DFT results

## adsorbate-free Cu(100), surface Cu atom (bonded to H and 8 Cu, and to Cl of the adsorbate; 0.1 Å above the adsorbate-free surface's top heavy atom) beside reacted HCl (split into Cl (on Cu) and H (on Cu)), coverage = 0.99/nm2
r2SCAN+rVV10 results
remark: other products may be lower
Cu–H bond length: 1.84 Å
min. Cu-Cu bond distance: 2.47 Å
maximum Cu–Cu bond length: 2.60 Å
surface–adsorbate Cu–Cl bond length: 2.45 Å